DFT results

With ωB97M-V/SMD//B3LYP-D4, we obtain for the third intermediate in the aqueous cleavage of the Mo-O bond of MoO2(OH)-OMoO2OH (a cluster model of MoO3) by two HF (3 further explicit waters, etchant at 1 mol/L, its parts already together, a path on which the metal first binds the new group; at this point: with the bond whole and a new group other than water on the metal) a Wiberg bond order (WBO) of the molybdenum–oxygen bond to the leaving group of 0.16, an IAO net charge q(Mo) of the central atom of 1.97 e and an intrinsic atomic orbital (IAO) charge of the departing oxygen of -0.80 e. With ωB97M-V/SMD//B3LYP-D4, we obtain for the first intermediate in the aqueous cleavage of the Mo-O bond of MoO2(OH)-OMoO2OH (a cluster model of MoO3) by HF2⁻ (3 further explicit waters, etchant at 1 mol/L, a path on which the metal first binds the new group; at this point: with the bond whole and a new group other than water on the metal) a Wiberg bond order (WBO) of the molybdenum–oxygen bond to the leaving group of 0.76, an IAO net charge q(Mo) of the central atom of 1.96 e, an intrinsic atomic orbital (IAO) charge of the departing oxygen of -0.83 e and a Wiberg index of the Mo–F bond just formed of 0.54. Calculations on the first TS of Mo-O cleavage (MoO₃ cluster model MoO₂(OH)-OMoO₂OH, etching species Cl⁻, aqueous) (3 further explicit waters, etchant at 1 mol/L, a path on which the metal first binds the new group; at this point: Mo-Cl forms) with ωB97M-V/SMD//B3LYP-D4 yield a Wiberg bond order (WBO) of the molybdenum–oxygen bond to the leaving group of 0.79, an IAO net charge q(Mo) of the central atom of 1.91 e, an intrinsic atomic orbital (IAO) charge of the departing oxygen of -0.83 e and a Wiberg bond index of the forming Mo–Cl bond of 0.10. With ωB97M-V/SMD//B3LYP-D4, we obtain for the second transition state in the aqueous cleavage of the Mo-O bond of MoO2(OH)-OMoO2OH (a cluster model of MoO3) by Cl⁻ (3 further explicit waters, etchant at 1 mol/L, a path on which the metal first binds the new group; at this point: Mo-O breaks) (remark: the vibrations don't confirm a saddle) a Wiberg bond order (WBO) of the molybdenum–oxygen bond to the leaving group of 0.04, an IAO net charge q(Mo) of the central atom of 1.75 e and an intrinsic atomic orbital (IAO) charge of the departing oxygen of -0.74 e.